First-principles data

| crystal | symmetry | theory | remark | cell parameter a [Å] | cell parameter along the c axis [Å] |
|---|---|---|---|---|---|
| hexagonal LuIr3B2 | P6/mmm | r2SCAN | the lattice has imaginary phonons at 295 K in one or more functionals | 5.4147 | 3.1112 |